Computed values

At the r2SCAN+rVV10 level, SrGa3Ge (I4mm) shows a density of 5.79 g/cm3, an energy relative to the most stable decomposition products of 41 meV per atom, a cohesive energy E$_c$ of 3.44 eV/atom and an electronic density of states at the Fermi level N(E$_F$) of 0.23 per eV per atom.
At the r2SCANh, of the electrons alone, at long wavelengths level, Pb2Ti3O8 (P21/m) shows a birefringence of 0.142 and a RI of 2.209.
At the PBEsol level, the (4 0 1) face of Ba$_{11}$Cd$_8$Bi$_{14}$ (C2/m) shows a surface energy of 0.5 J/m^2.
According to r2SCAN, the (0 1 1) face of Rb$_2$Te$_3$ (Pnma) has an E$_{vac}$ − E$_{VBM}$ of 3.7 eV.
At the HSE06 level, neodymium dioxymonocyanamide (P-3m1) (remark: 4f levels left out) shows a theoretical energy gap of 5.0 eV.
At the HSE06 level, Zn$_2$TiON$_2$ (Cmc2$_1$) shows a theoretical direct gap E$_g$^dir of 3.37 eV.
At the r2SCAN level, Pt$_2$TlSb$_3$ (Pm) shows a density of 10.95 g/cm3, an energy relative to the most stable decomposition products of 53 meV per atom, a cohesive energy E$_c$ of 3.89 eV/atom and an electronic density of states at the Fermi level N(E$_F$) of 0.46 per eV per atom.
At the Ziman's formula (on r2SCAN's electron-phonon coupling, with PBEsol's spin-orbit correction) level, Ti$_2$PbSi$_3$ (Pmmn) shows a d ln ρ$_e$-ph/dT at T = 300 K (r2SCAN, SOC-corrected where applicable) of 0.388 % per K.
According to r2SCAN+rVV10, Sc5Si2Sb2 (Cmce) has a B$_0$ of 82 GPa.
At the strained cells' stresses (r2SCAN+rVV10) level, CsTlTe$_5$ (Cmcm) shows a longitudinal modulus used as AMSET input of 29 GPa.
At the r2SCAN level, the (2 1 0) face of Zr$_3$Rh (I-42m) shows a workfunction of 3.7 eV.
According to r2SCAN, the (01-1) surface of LiNb2O5 (P1) (remark: may be polar) has a surface energy of 0.9 J/m^2.
At the r2SCAN level, Ca$_3$Ni$_4$B$_4$N$_3$ (I4/mmm) shows a B$_0$ of 152 GPa.
According to Boltzmann equation in the hybrid HSE06, CuAlSeS (I2$_1$2$_1$2$_1$) has a relative weight of the Wigner coherence term in κ$_{lat}$ at 300 K (BTE with the HSE06 hybrid functional) of 2.56 %, a HSE06 anisotropy ratio (max/min) of the lattice thermal conductivity at 300 K of 1.1, a phonon thermal conductivity κ$_{ph}$ at 300 K in the direction of poorest heat conduction, calculated with HSE06 of 4.63 W m⁻¹ K⁻¹, a HSE06 average phonon linewidth-to-frequency ratio at 300 K of 2.9 % and an average lattice thermal conductivity at 300 K from the Boltzmann transport equation (HSE06) of 4.91 W m⁻¹ K⁻¹.
According to r2SCAN, LiSrBS$_3$ (Pnma) has a magnetization M of 0.0 μ_B/atom.
At the r2SCAN+rVV10 level, the (0 1 0) face of Na$_2$PtS$_2$ (Cmc2$_1$) shows a surface energy of 0.7 J/m^2.
At the a fit to the RPA's screening (on r2SCAN's bands) level, GaAsF$_6$ (R-3) shows an inverse screening radius of 1.37 Å⁻¹.
At the r2SCAN level, the (0 1 0) face of Hf$_4$C$_3$O (Cmmm) shows a surface energy of 1.8 J/m^2.
According to r2SCAN, CdBeS$_2$ (Pna2$_1$) has a density of 4.03 g/cm3, an energy relative to the most stable decomposition products of 31 meV per atom and a cohesive energy E$_c$ of 3.68 eV/atom.
At the r2SCAN level, cubic Laves phase LuAl$_2$ shows a magnetization M of 0.0 μ_B/atom.
At the r2SCAN level, Sc$_2$PtSn (P2$_1$/m) shows a density of 8.06 g/cm3, an energy relative to the most stable decomposition products of -16 meV per atom, a cohesive energy E$_c$ of 5.29 eV/atom and an electronic density of states at the Fermi level N(E$_F$) of 0.19 per eV per atom.
According to r2SCAN+U with the gap of HSE06, with independent particles, inverse trirutile Cr$_2$WO$_6$ has an Im(ñ) of the film at 365 nm of 0.15 and a n (film, λ = 365 nm) of 2.97.
According to HSE06, ErBO3 (C2/c) (remark: 4f levels left out) has a theoretical energy gap of 7.4 eV.
At the r2SCAN level, Mg$_8$Ag (Cmcm) shows a B$_0$ of 45 GPa.